Computed values

| Crystal | System | Method | Remark | Energetically favored charge state with the Fermi level at the top of the valence band of amorphous InGa3Zn2O8 [e] | Stable charge state with the Fermi level at the conduction band minimum of a-InGa3Zn2O8 [e] |
|---|---|---|---|---|---|
| near-interfacial V_O in an amorphous HfO2/InGa3Zn2O8 bilayer, both layers amorphous | 0.7 Å into the amorphous InGa3Zn2O8 from interface 1, at a site bonded to 1 Ga + 1 Hf + 1 Zn | HISS | one site in one model; shallow levels aren't counted; a nearby site is lower; a lower state of another sort isn't counted; a lower structure may be missing | 2 | 0.00 |
| a Ga vacancy with added 2 H near the interface of amorphous Al2O3 on amorphous InGa3Zn2O8 | 2.2 Å into the amorphous InGa3Zn2O8 from interface 1 | TASK | one site in one model; shallow levels aren't counted | 3 | -1 |